{"formula": "Re_5 cluster on 1L-WS2", "case": "lowest-energy geometry found, no chemical reaction with the support", "xc": "r2SCAN+rVV10", "remark": "this method missed its lab check; the intact adatom is only metastable; rests on an intact structure that is metastable against reacting with the surface", "energy to detach one atom as an isolated adatom [eV]": 4.17}